First-principles data

We ran r²SCAN ΔSCF on a Ga atom (with a share of the trapped electrons; neighbours O at 1.89, 1.97 and 2.03 Å; nearest metal Zn at 2.46 Å; 2.71 Å from the defect) at interstitial H (charge -1; as a hydroxyl; nearest metals In at 2.6 Å, In at 2.6 Å, Ga at 2.7 Å, Ga at 2.8 Å and In at 2.8 Å) in reduced-density amorphous InGaZnO4 (ρ = 5.24 g cm⁻³) (remark: not checked against measurements; a learned potential made the glass; metals trap two of the electrons, and in HSE06 such forms are almost never as stable as charge +1; without the cell's charged background, about 0.2 eV higher per unit of positive charge) and found that its core-level Ga 2p binding-energy shift (relative to its element's mean in the defect-free film) is -0.41 eV.